Computed values

[PET-OMAD-S (machine-learned potential)] rhombohedral SnCd4Se2Te3 (R3m) (remark: without LO-TO splitting): highest zone-center phonon = 146 cm-1
[DFT (r2SCAN)] rhombohedral SrAg2Ga (R-3m), +1.6% uniaxial strain parallel to [1-100]: volume = 24.6 Å³/atom